Compound & System & Method & Remark & Result \\
\hline
O_i in a-In-Ga-Zn-O (In:Ga:Zn = 5:1:3) & at a site where it rests at charge 0 as a peroxide ion, with O bonded to Ga at 1.92 Å, In at 2.46 Å, In at 2.61 Å, and O bonded to Zn at 2.11 Å, In at 2.15 Å & DD-PBE0 & a learned potential made the glass; not checked against measurements, and a related check on crystals missed; a single hole may be bound too weakly; one site in one model & E$_{CBM}$ - E(0/−) 0.93 eV; E$_{CBM}$ - E(−/2−) 1.24 eV; E(0/−) - E$_{VBM}$ 1.87 eV; E(−/2−) - E$_{VBM}$ 1.56 eV \\
oxygen vacancy (V_O) in a-InGaZnO$_4$ & sample #5, 168 atoms & r²SCAN & a learned potential made the glass; not checked against measurements; the RPA puts such levels lower in energy; corrected for the glass's own relaxation & (+2/0) charge transition level below the conduction band minimum, between the most stable site of each charge state -0.35 eV \\
N_O in amorphous In-Ga-Zn-O (In:Ga:Zn = 3:2:1) & fourfold O site in the pristine host, with Ga at 1.97 Å and In at 2.12, 2.19 and 2.22 Å & r²SCAN & a learned potential made the glass; not checked against measurements, and a related check on crystals missed; the RPA puts such levels lower in energy; one site in one model & E$_{CBM}$ - E(+/−) 0.67 eV \\
O-site Cl in amorphous In-Ga mixed oxide ([In]:[Ga] = 1:2) & O site, originally CN = 4 with r(O–Ga) = 1.88, 1.94, 2.03, 2.07 Å & HSE & a learned potential made the glass; not checked against measurements; one site in one model; includes a lasting rearrangement of the glass & E$_{CBM}$ - E(+/−) -0.54 eV \\
O-site F in amorphous Ga-Zn mixed oxide ([Ga]:[Zn] = 5:1) & at an O position whose bonds measured 1.90 and 1.92 Å to Ga and 2.01 and 2.12 Å to Zn before the defect was created & HISS & a learned potential made the glass; not checked against measurements; one site in one model & E$_{CBM}$ - E(+/−) 0.22 eV \\
O-site N in amorphous Ga-Zn mixed oxide ([Ga]:[Zn] = 1:5) & fourfold O site in the pristine host, with Ga at 1.82 Å and Zn at 1.96, 2.02 and 2.38 Å & HISS & a learned potential made the glass; not checked against measurements, and a related check on crystals missed; one site in one model & E$_{CBM}$ - E(+/−) 1.59 eV; E(+/−) - E$_{VBM}$ 1.78 eV \\
self-trapped holes (a peroxide at charge +2) in amorphous In-Ga-Zn oxide (In:Ga:Zn = 1:3:2) & on atoms within a few Å of an O site at the top of the valence band, originally bonded to Zn at 1.93 Å, Zn at 2.07 Å, In at 2.09 Å, Zn at 2.14 Å & HSE & a learned potential made the glass; not checked against measurements, and a related check on crystals missed; one site in one model & E$_{CBM}$ - E(2+/0) 2.20 eV; E(2+/0) - E$_{VBM}$ 0.74 eV \\
O-site N in amorphous In-Ga mixed oxide ([In]:[Ga] = 3:1) & at an O position whose bonds measured 1.84 and 1.98 Å to Ga and 2.24 and 2.43 Å to In before the defect was created & HISS & a learned potential made the glass; not checked against measurements, and a related check on crystals missed; a single hole may be bound too weakly; one site in one model & E$_{CBM}$ - E(+/0) 0.53 eV; E$_{CBM}$ - E(0/−) 0.84 eV; E(+/0) - E$_{VBM}$ 2.72 eV; E(0/−) - E$_{VBM}$ 2.41 eV \\
O_i in a-In-Ga-Zn-O (In:Ga:Zn = 1:2:1) & site relaxing to a peroxide at q = 0, with O–Ga = 1.97 Å and O–Zn = 2.06 Å on one O, O–In = 2.15 and 2.16 Å on the other & r²SCAN & a learned potential made the glass; not checked against measurements, and a related check on crystals missed; a single hole may be bound too weakly; one site in one model & E$_{CBM}$ - E(0/−) 0.17 eV; E$_{CBM}$ - E(−/2−) 1.14 eV; E(0/−) - E$_{VBM}$ 1.46 eV; E(−/2−) - E$_{VBM}$ 0.49 eV \\
N_O in amorphous In-Ga-Zn-O (In:Ga:Zn = 1:4:1) & in place of an O atom that had two Ga neighbors at 1.83 and 1.87 Å and one In neighbor at 2.25 Å & HSE06 (relaxed in HSE06) & a learned potential made the glass; not checked against measurements, and a related check on crystals missed; one site in one model & E$_{CBM}$ - E(+/0) 1.65 eV; E$_{CBM}$ - E(0/−) 0.88 eV; E(+/−) - E$_{VBM}$ 1.99 eV; E(+/0) - E$_{VBM}$ 1.60 eV; E(0/−) - E$_{VBM}$ 2.37 eV \\
interstitial O$_2$ molecule in a-InGaZnO of composition In:Ga:Zn = 1:3:6 & adjacent to a void, where the charge 0 state is a triplet O$_2$ molecule with no metal bound to either O & HISS & a learned potential made the glass; not checked against measurements, and a related check on crystals missed; one site in one model; includes a lasting rearrangement of the glass & E$_{CBM}$ - E(0/2−) 1.82 eV; E$_{CBM}$ - E(−/2−) 2.12 eV \\
F_O in amorphous In-Ga-Zn-O (In:Ga:Zn = 3:1:1) & oxygen site, original nearest neighbors: Zn 1.92 Å, In 2.06 Å, In 2.08 Å & r²SCAN & a learned potential made the glass; not checked against measurements; one site in one model; the ion has left its site, so it's more like an interstitial near a neutral vacancy; in a larger cell the conduction band may take its electrons & E$_{CBM}$ - E(+/−) -0.70 eV \\